PET-OMat-S (machine-learned potential) predicts that Ta3NbN4 (Imm2) (+0.5% biaxial strain in the (010) plane) has an E_strain of 1.360 meV per atom and an average in-plane normal stress (+ tensile, − compressive) of 3.841 GPa. PET-OMAD-S (machine-learned potential) gives C3HfSiTi3 (R3m, rhombohedral) (uniaxial strain ε = +1% along [0001]) an E_strain of 1.097 meV per atom and a tension-positive uniaxial stress of 2.864 GPa. PET-OMat-S (machine-learned potential) gives IrMo2Pt5 (Amm2, orthorhombic) (biaxially strained by -2% in the (001) plane) an E_strain of 17.71 meV per atom and an average in-plane normal stress (+ tensile, − compressive) of -9.405 GPa. PET-OMAD-S (machine-learned potential) gives AlNb4 (Fmmm, orthorhombic) (uniaxial strain ε = -0.75% along [001]) an E_strain of 0.288 meV per atom and a tension-positive uniaxial stress of -0.753 GPa. SevenNet-0+D3(BJ) (machine-learned potential) predicts that SiO2 (P21/c) (-1% biaxial strain in the (001) plane) (remark: doubtful) has an E_strain of 0.445 meV per atom and an average in-plane normal stress (+ tensile, − compressive) of -0.479 GPa. EAM (force field) gives γ-AlTi (P4/mmm, tetragonal) (applied [110]–[001] shear of +1.5%) an E_strain of 1.083 meV per atom and a shear stress of 1.383 GPa. DFT-PBEsol gives Cs2F6Pt (P-3m1, trigonal) (applied [1-100]–[11-20] shear of +0.75%) an E_strain of 0.251 meV per atom and a shear stress of 0.119 GPa. WC predicts that hcp Al (P63/mmc) (+5.4% shear strain between [0001] and [11-20]) (remark: doubtful) has an E_strain of 1.844 meV per atom. PET-OMat-S (machine-learned potential) predicts that MgHgS2 (Cm) (+1% biaxial strain in the (001) plane) has an E_strain of 1.020 meV per atom and an average in-plane normal stress (+ tensile, − compressive) of 0.632 GPa. PET-OMat-S (machine-learned potential) predicts that AlMnRuZr (F-43m, cubic) (+1.6% [001] uniaxial strain, lateral dimensions fixed) has an E_strain of 2.188 meV per atom and a tension-positive uniaxial stress of 2.836 GPa. vdW-DF-C09 gives Ba2Ge2AsP3 (C2) (+1.6% uniaxial strain along [001]) an E_strain of 1.490 meV per atom and a tension-positive uniaxial stress of 1.149 GPa. r2SCAN+D3(BJ) gives Mo3S8Zr (Imm2, orthorhombic) (biaxially strained by -2% in the (010) plane) an E_strain of 12.70 meV per atom and an average in-plane normal stress (+ tensile, − compressive) of -5.428 GPa. vdW-DF gives 6H-ZnS (P63mc) (-2% biaxial strain in the (10-10) plane) an E_strain of 5.724 meV per atom and an average in-plane normal stress (+ tensile, − compressive) of -2.221 GPa. DFT-r2SCAN gives InCuTiCl6 (P312) (+0.75% biaxial strain in the (0001) plane) an E_strain of 0.215 meV per atom and an average in-plane normal stress (+ tensile, − compressive) of 0.311 GPa. MACE-MPA-0+D3(BJ) (machine-learned potential) predicts that Mg3Nb2O8 (C2/m, monoclinic) (uniaxial strain ε = -2% along [100]) has an E_strain of 2.138 meV per atom and a tension-positive uniaxial stress of -2.778 GPa. SevenNet-l3i5 (machine-learned potential) gives AlCuSSe (I2_12_12_1, orthorhombic) (biaxially strained by +2% in the (010) plane) an E_strain of 3.937 meV per atom and an average in-plane normal stress (+ tensile, − compressive) of 1.536 GPa. SevenNet-0 (machine-learned potential) predicts that Co2IrNb (Amm2, orthorhombic) (+2% [010] uniaxial strain, lateral dimensions fixed) has an E_strain of 4.646 meV per atom and a tension-positive uniaxial stress of 5.542 GPa. PET-OMAD-S (machine-learned potential) predicts that thoreaulite (O6SnTa2) (biaxially strained by -4.5% in the (010) plane) has an E_strain of 30.74 meV per atom and an average in-plane normal stress (+ tensile, − compressive) of -8.797 GPa. SevenNet-l3i5 (machine-learned potential) predicts that Ag4Cu10NiPt (Pm, monoclinic) (uniaxial strain ε = +3% along [001]) has an E_strain of 5.396 meV per atom and a tension-positive uniaxial stress of 4.118 GPa. PET-MAD-S 1.6 (machine-learned potential) predicts that 21R-CSi (uniaxial strain ε = -3% along [1-100]) has an E_strain of 12.70 meV per atom and a tension-positive uniaxial stress of -13.18 GPa. SevenNet-l3i5 (machine-learned potential) predicts that Pd2B (Pnnm) (+2.25% biaxial strain in the (001) plane) has an E_strain of 6.710 meV per atom and an average in-plane normal stress (+ tensile, − compressive) of 3.617 GPa. PET-MAD-S 1.6 (machine-learned potential) gives CdRu4Y6Zn (P4/mmm, tetragonal) (uniaxial strain ε = -1.5% along [001]) an E_strain of 1.249 meV per atom and a tension-positive uniaxial stress of -1.310 GPa. PET-OMAD-S (machine-learned potential) predicts that Mg6TiO8 (Fm-3m) (+1% uniaxial strain along [001]) has an E_strain of 0.605 meV per atom and a tension-positive uniaxial stress of 1.915 GPa. DFT-r2SCAN predicts that As6Ga4In3Sb (R3m, rhombohedral) (biaxially strained by -2% in the (0001) plane) has an E_strain of 9.360 meV per atom and an average in-plane normal stress (+ tensile, − compressive) of -2.895 GPa.